* tetragonal germanium dioxide, germanium–oxygen divacancy, charge -1, spin 1/2, about Cs symmetry, nucleus: Ge with 6 O at 1.87 to 1.95 Å, 3.36 Å from the atom with the most spin: PBEsol on HSE06 geometries ⁷³Ge quadrupolar coupling constant 15.9 MHz, atomic spin population (Voronoi partitioning) -0.001 electrons